Calculated properties

Hg<sub>2</sub>ZnSeTe<sub>2</sub> (P3m1), under 6 GPa by PBEsol+D3(BJ) -> volume 27 Å³/atom
Ba<sub>2</sub>ZrGeO<sub>6</sub> (P4/mmm), P4/mmm chemical order, 67% hetero-pairs by DFT-r2SCAN -> volume 13 Å³/atom
LaInHgS3 (Cmcm), -1% uniaxial strain along [100] by DFT-PBEsol -> volume 27 Å³/atom
Mg3In2O6 (R3m) by AM05 -> volume 13 Å³/atom
AgNi<sub>8</sub>In<sub>3</sub> (R3m) by DFT-r2SCAN -> volume 13 Å³/atom
RhPt<sub>4</sub>Ag<sub>3</sub> (P3m1) by MACE-MPA-0 (machine-learned potential) -> volume 16 Å³/atom
Sn<sub>2</sub>GeZnO<sub>4</sub> (Pm) by rVV10 -> volume 18 Å³/atom
NaClF (I4/mmm) by SevenNet-0 (machine-learned potential) -> volume 19 Å³/atom